Calculations on trigonal InBN2 [P3m1] with r²SCAN+rVV10 yield a N(E) within ~0.4 eV of EF of 0.404 states/eV per atom.
Calculations on cubic Li6CoCl8 [Fm-3m] with r²SCAN (remark: doubtful: the average over energy may be far from the value at the Fermi level itself, and can even change the other way) yield a N(E) within ~0.4 eV of EF of 0.256 states/eV per atom and a spin polarization near the Fermi level of -99.76 %.
Calculations on orthorhombic Zr3Ta3Mo2Si4 [Amm2] with r²SCAN yield a N(E) within ~0.4 eV of EF of 0.602 states/eV per atom.
With GGA-PBEsol, we obtain for tetragonal Ruddlesden–Popper La4Ni3O10 (-0.8% biaxial strain in the (001) plane) a N(E) within ~0.4 eV of EF of 0.232 states/eV per atom, a strain energy of 1.476 meV atom⁻¹ and an average in-plane stress (σxx + σyy)/2 (tensile > 0) of -2.681 GPa.
Calculations on CuO [P63/mmc] with GGA-PBEsol (remark: doubtful) yield a N(E) within ~0.4 eV of EF of 0.945 states/eV per atom.
With BLYP, we obtain for trigonal Mo7CrN8 [P3m1] (+3.6% biaxial strain in the (0001) plane, other dimensions held) (remark: doubtful: the average over energy may be far from the value at the Fermi level itself, and can even change the other way) a N(E) within ~0.4 eV of EF of 0.478 states/eV per atom.
Calculations on orthorhombic Nb2WCN2 [Amm2] with GGA-PBE yield a N(E) within ~0.4 eV of EF of 0.129 states/eV per atom.
Calculations on monoclinic CoNi5Al6 [P2/m] (-0.8% biaxial strain in the (001) plane) with GGA-PBE yield a N(E) within ~0.4 eV of EF of 0.498 states/eV per atom, a spin polarization near the Fermi level of -0.95 %, a highest spin magnetic moment among all atomic sites of 0.279 μB, a strain energy of 1.071 meV atom⁻¹ and an average in-plane stress (σxx + σyy)/2 (tensile > 0) of -1.597 GPa.